Crystal & Space group & Case & expt. & Method & Result \\
\hline
Zr2S & P6_3/mmc, No. 194 & Mo dopant on a Zr site, on 1 of 16 sublattice sites & - & r2SCAN & lattice parameter along the a axis 3.419 angstrom; c-axis lattice parameter 11.88 angstrom; average of the 3 shortest interatomic distances from the doping site 2.503 angstrom; volume change per atom -1.932 % \\
Au2Ag5Zn4 & C2/m, No. 12 & - & - & r2SCAN & lattice parameter along the a axis 9.135 angstrom; lattice parameter b 4.094 angstrom; c-axis lattice parameter 9.661 angstrom \\
Heusler MnCo2Ge & - & Cd dopant on a Mn site, x_Cd = 25% & - & PBEsol & lattice parameter along the a axis 5.714 angstrom; average of the 8 shortest interatomic distances from the doping site 2.553 angstrom; volume change per atom 3.244 % \\
TaPd & P4/nmm, No. 129 & Ca dopant on a Pd site, on 1 of 16 sublattice sites & - & r2SCAN & lattice parameter along the a axis 3.296 angstrom; c-axis lattice parameter 6.156 angstrom; average of the 14 shortest interatomic distances from the doping site 3.033 angstrom; volume change per atom 1.981 % \\
Cd7Se6Te & R3m, No. 160 & Bi dopant on a Cd site (site 5 of 7), on 1 of 21 sublattice sites & - & r2SCAN & lattice parameter along the a axis 4.406 angstrom; c-axis lattice parameter 75.39 angstrom; average of the 4 shortest interatomic distances from the doping site 2.913 angstrom; volume change per atom 1.355 % \\
HgZn3SSe3 & P1, No. 1 & - & - & HSE06 & lattice parameter along the a axis 4.049 angstrom; lattice parameter b 7.038 angstrom; c-axis lattice parameter 7.062 angstrom \\
Ge2As2Te5 & P-3m1, No. 164 & - & a = 4.084, c = 17.01 Å (trigonal) & r2SCAN+rVV10 & lattice parameter along the a axis 4.110 angstrom; c-axis lattice parameter 16.91 angstrom \\
Ru2NiGa3 & P4/mmm, No. 123 & - & - & PBEsol & lattice parameter along the a axis 2.991 angstrom; c-axis lattice parameter 8.666 angstrom; density 10.07 g/cc; mean nearest-neighbor separation 2.550 angstrom; mean Ru–neighbor distance (8 nearest neighbors) 2.574 angstrom \\
Hg2Zn3S5 & Cm, No. 8 & - & - & r2SCAN & lattice parameter along the a axis 13.08 angstrom; lattice parameter b 3.930 angstrom; c-axis lattice parameter 9.737 angstrom \\
D019 WIr3 & P63/mmc & Ru substituting for Ir, 1 in 18 & - & r2SCAN & lattice parameter along the a axis 5.504 angstrom; c-axis lattice parameter 4.393 angstrom; average of the 12 shortest interatomic distances from the doping site 2.723 angstrom; volume change per atom -0.201 % \\
Hf2S3Se & P3m1, No. 156 & - & - & r2SCAN+D3(BJ) & lattice parameter along the a axis 3.659 angstrom; c-axis lattice parameter 23.86 angstrom \\
AgInSe2 & R-3m & Cu substituting for Ag, 1 in 7 & - & PBEsol & lattice parameter along the a axis 3.932 angstrom; c-axis lattice parameter 19.16 angstrom; average of the 6 shortest interatomic distances from the doping site 2.662 angstrom; volume change per atom -1.345 % \\